First-principles data

crystal & case & theory & remark & result \\
\hline
free-standing (110)-oriented film of polar orthorhombic HfO$_2$ (Pmn21, 5 cation layers thick) & indexed with a = 3.4 Å, b = 5.1 Å, c = 3.8 Å, clean slab biaxially strained by +1.5% & one-shot HSE06 on r2SCAN+rVV10 orbitals and geometries & not checked against measurements & surface energy σ (mean of both faces, relative to the equally strained crystal) 1.35 J m⁻²; energy relative to the unstrained bulk monoclinic (P21/c) phase 558.1 meV per cation; ΔE$_{bulk}$ of the parent crystal at the same strain vs. the strain-free m-phase (P21/c) 152.9 meV per cation \\
free-standing (001) slab of monoclinic (P21/c) Hf$_{0.5}$Zr$_{0.5}$O$_2$ with 6 cation layers & Hf and Zr on alternating planes, each surface covered with 2 NH$_3$ per 27 Å² cell & r2SCAN+rVV10 & not checked against measurements & surface energy σ (mean of both faces, relative to the crystal and free NH3 at 0 K) 0.43 J m⁻²; energy above the monoclinic bulk (space group P21/c), with NH$_3$ referenced to the free molecule at 0 K 120.5 meV per cation; energy of the parent bulk crystal relative to the bulk monoclinic (P21/c) phase 0.4 meV per cation; average adsorption energy E$_{ads}$ per NH$_3$ molecule, referenced to the clean slab (negative if favourable) -1.237 eV \\